Sc2TaVO8 (I-4), +1.5% biaxial strain in the (001) plane; r²SCAN; ε$_{zz}$ (z normal to the (001) plane): -1.062 %